Computed values

α-PbO2-type IrO$_2$ by DFT (r2SCAN) => width of the spectral range with hyperbolic behavior 0.00 eV, C* value in CIELAB colour space 8, lightness in CIE L*a*b* colour space 58, a* 8, yellowness (b*) 2, minimum plasma frequency over polarization directions 1.44 eV